Within r2SCAN+rVV10, the band of the O-H stretch of OH bonded to two Zn (the lower in wavenumber of 2 such; one mode per cell) on amorphous InGaZnO4 with 6.9 OH per nm² (1.2 nm² cell) (remark: such values missed their lab check in r2SCAN+rVV10; one small patch, and a learned potential made the glass) is found to have a wave number (harmonic) of 3763 1/cm, a Morse-corrected vibrational frequency of 3574 1/cm and a ν̃_harm with H replaced by ²H of 2740 1/cm.
Within PBE0-D3(BJ)//ωB97X-D3(BJ), gaseous Mo(NMe2)⁻ (quintet, anion of: (dimethylamido)molybdenum) is found to have an electronic energy difference E(septet) − E(quintet) of 0.08 eV.
Within r2SCAN+rVV10, an MFM capacitor of tetragonal (P4mm) BaTiO3 (001) with its TiN(001) top and bottom electrodes shorted (17 cation planes thick, ending in BaO, rock-salt TiN strained to fit the film, abrupt single-domain model, at the interface that the polarization points away from) (remark: not checked against measurements; the electrode is strained by up to 6.1%) is found to have a d_int (last cation plane of the film to first plane of the electrode) of 2.91 Å, a first-layer buckling of the electrode of 0.85 Å, an areal charge density σ of the nearer electrode half from Bader analysis of 2.24 e/nm², an average Bader charge per O atom in the film's outermost O layer of -1.29 e and a largest outward offset of the film's O from its terminal cation layer of 0.61 Å.
Within HSE06, an N dangling bond (backed by two Si) near the interface of nitrided SiO2 on Si0.75Ge0.25(110) strained to Si (0.2 Å into the Si0.75Ge0.25 from interface 2) (remark: one site in one model) is found to have a net spin magnetic moment in charge state -1 of 0.00 μ_B, a shortest bond distance from the N atom, to a neighbouring Si, charge state -1 of 1.622 Å and a Q(N) from IAO analysis, charge state -1 of -1.18 e.
an unsupported 8-cation-layer ZrO2 (112) slab cleaved from the tetragonal P42/nmc phase (indexed on a 3.6 × 3.6 × 5.2 Å cell, at +3% biaxial strain, bare) was studied in PBEsol on r2SCAN+rVV10 geometries (remark: not checked against measurements; it may have no barrier to the lower form; only metastable), where its surface energy γ (mean of both faces, relative to the equally strained crystal) equals 1.47 J/m², its excess energy over the strain-free bulk monoclinic polymorph (P21/c) equals 579.4 meV per cation and its magnitude of the vacuum potential step across the slab equals 0.01 eV.
Within HSE06, F on O's site in amorphous In-Ga oxide (In:Ga = 3:1) (mean over 4 sites with 3 In + 1 Ga around the replaced O) (remark: a learned potential made the glass; not checked against measurements) is found to have an energy change on filling the oxygen vacancy from ½F2 (charge +2 before and +1 after, Fermi level at the conduction band edge, negative if favourable) of -3.93 eV.
Within rev-vdW-DF2//r2SCAN+rVV10, the reaction O-H* + CoCp(CO)2 → O-Co(CO)2* + CpH (CoCp(CO)2 = dicarbonyl(cyclopentadienyl)cobalt) on SiOCH model surface of methylated a-SiO2 (2.8 Si-CH3/nm², 1.4 OH/nm²) (1.45 nm² cell) (remark: not checked against measurements; one patch of a glass that a learned potential made; the slab may have a lower form) is found to have an energy of the adsorbed products relative to the separated reactants of 0.80 eV.
Within LAK on r2SCAN geometries, an O atom (bonded to 4 In; 3.40 Å from the defect) at interstitial H (charge +1; as a hydroxyl; nearest metals In at 2.6 Å, In at 2.6 Å, In at 2.8 Å, In at 2.8 Å and In at 3.5 Å) in amorphous form of In2O3 (remark: such values missed their lab check; a learned potential made the glass) is found to have a ¹⁷O QCC (C_Q) of -2.28 MHz.
Within collision-limit rate theory on PBE0-D3(BJ)//ωB97X-D3(BJ), the ligand-exchange pathway from Rh(CH2CHCH2)(CO)2 + Zn(C2H5)2 to Rh(C2H5)(CO)2 + Zn(CH2CHCH2)(C2H5) in the gas phase (remark: not checked against measurements; no saddle was found, and the real rate may be far lower; one step's saddle wasn't found in DFT) is found to have an upper bound on log10 k_HPL at 100 °C (k in cm³/molecule/s) of -21.8, an upper bound on log10 k_HPL at 200 °C (k in cm³/molecule/s) of -19.1, an upper bound on log10 k_HPL at 300 °C (k in cm³/molecule/s) of -17.3 and an upper bound on log10 k_HPL at 400 °C (k in cm³/molecule/s) of -16.0.
N⁺ fragment ion production via e⁻ + CF3CN → CF3C + N⁺ + 2e⁻ in the gas phase (parent molecule: trifluoroacetonitrile) was studied in CCSD(T)//ωB97X-D3(BJ), where its thermochemical onset at 0 K equals 23.62 eV.
The reaction Cl(g) → Cl(surface) on GaAs (110) surface, bare before adsorption, with 1.5 × 10¹⁴ Cl atoms/cm² adsorbed (1.35 nm² cell) was studied in r2SCAN+rVV10 (remark: this method missed its lab check on metals), where its coverage-averaged reaction energy, 0 → this coverage equals -3.01 eV.
Within rev-vdW-DF2, AlBrCl3 adsorbed on Al-terminated γ-TiAl(110) is found to have a net charge of the adsorbed species by Bader analysis of -2.04 e, a work function change upon adsorption at one adsorbate per 1.37 nm² of 0.59 eV and a highest harmonic vibrational frequency of the adsorbate of 290 1/cm.